m-ZrO2(-111) hydroxylated with 4.5 bridging OH nm⁻², reaction O-H* + Hf(NMe2)4 → O-Hf(NMe2)3* + HNMe2 (Hf(NMe2)4 = tetrakis(dimethylamido)hafnium) at a full inhibitor layer of butanethiol (bound by BuSH + OH* → C4H9S* + H2O; 3.0 per nm²), 1.33 nm² cell, gas at 10 Pa
functional: transition-state theory on ωB97M-V//r2SCAN+rVV10
remark: not checked against measurements; with estimated vibrations
log10 k_fwd (k_fwd in s⁻¹, adsorbed reactant) at 250 °C: -4.8

substrate-free Hf0.5Zr0.5O2 film 2 cation layers thick, cut parallel to the (001) plane of the tetragonal P42/nmc crystal, indexed on a 3.6 × 3.6 × 5.2 Å cell, Hf and Zr in alternate planes, with 2 × (O replaced by 2 F) on each face per 26 Å² cell
functional: LDA on r2SCAN+rVV10 geometries
remark: not checked against measurements; the film left that phase as it relaxed, and what it became depends on the search; the bare film was held to its symmetry
energy of the exchange reaction between the bare film and HF, evolving H2O, per O replaced by 2 F (negative if exothermic): -2.417 eV

substitutional F at the O site in a-InGaZnO with In:Ga:Zn = 10:1:1
functional: HISS
remark: a learned potential made the glass; not checked against measurements; the sites that gave a value needn't be typical
standard deviation across sites of the reaction energy ΔE for V_O (q = 0) + ½F2 → filled vacancy (q = +1) at E_F = E_CBM: 0.57 eV

polar Pca2₁ HfO2 containing Ca on 6.25% of cation sites together with compensating O-site vacancies on 3.12% of O sites, stress-free, one quasi-random Hf30Ca2O62 cell
functional: r2SCAN+rVV10
Q_Bader(Ca), mean: 1.58 e
Q_Bader(Hf), mean: 2.72 e
Q_Bader(O), mean: -1.37 e